First-principles data

Ta₂Rb₃AsS₁₁ [#9] / r²SCAN+rVV10 / stiffness coefficient c46: -2.6 GPa